First-principles data

We ran r2SCAN on an O atom (bonded to 1 In and 2 Zn at 1.88 to 2.07 Å) in amorphous form of InGaZnO4 (defect-free, quenched sample 5) (remark: such values missed their lab check; a learned potential made the glass) and found that its C_Q (e²qQ/h) of ¹⁷O is 2.75 MHz and its EFG tensor asymmetry is 0.40. When OH-terminated α-quartz SiO2(0001) (9.7 geminal OH per nm²) after uptake of 4.2 HF per nm² (1.44 nm² cell) is calculated with r2SCAN+rVV10 (remark: a rebuilt layer, which a real surface needn't reach), the mean Bader charge per added hydrogen atom bonded to 1 O is 0.61 e and the ⟨d(H–O)⟩ for added H bonded to 1 O is 0.969 Å.